Computed values

compound & symmetry & system & method & remark & result \\
\hline
tetragonal ordered Ge$_{0.5}$Sn$_{0.5}$Pb$_{2}$C$_{2}$ & I-4, no. 82 & - & PBEsol & - & elastic constant C44 66.67 GPa; highest zone-centre vibration of the computed cell 546.8 cm⁻¹; Poisson's ratio (Hill average) 0.249; longitudinal speed of sound in a polycrystal 4.130 km/s; transverse speed of sound in a polycrystal 2.386 km/s; elastic Debye temperature 291.0 K \\
orthorhombic ordered LaCo$_{2}$Sb$_{1.5}$As$_{0.5}$ & Amm2, no. 38 & - & MACE-MPA-0 (machine-learned potential) & without LO-TO splitting & highest zone-center phonon 252 cm-1 \\
trigonal BaBiSbO$_{6}$ & P312, no. 149 & - & PET-OMat-S (machine-learned potential) & - & transverse speed of sound in a polycrystal 2.424 km/s; elastic Debye temperature 311.3 K \\
trigonal RbMgSbCl$_{6}$ & P312, no. 149 & - & r2SCAN & without LO-TO splitting & highest zone-center phonon 292 cm-1 \\
monoclinic gallium orthoniobate (GaNbO$_{4}$) & C2/m, no. 12 & -1.5% equibiaxial strain in (001) & r2SCAN & - & static dielectric constant 14.0 \\
WC-type vanadium(III) nitride & - & - & PBEsol+DMFT & - & largest lasting moment of a d shell in the paramagnet 0.035 μB; largest instantaneous moment of a d shell 1.662 μB; mass enhancement of the quasiparticles 1.228 \\
tetragonal TiIr$_{2}$In & P4/mmm, no. 123 & - & HSE06 & - & density of states within about 0.2 eV of the Fermi level 0.297 states/eV per atom; mean Fermi velocity 6.206 10⁵ m/s \\
tetragonal Ca$_{2}$AgGa & P4/mmm, no. 123 & - & r2SCAN & doubtful & mean Fermi velocity 5.911 10⁵ m/s \\